With WC, we obtain for Tl5In3Te4 [#156] (remark: doubtful: it includes the strain energy of another functional's geometry) an energy of mixing from In2Te and Tl2Te in the P-3m1 structure of 6.318 meV/atom.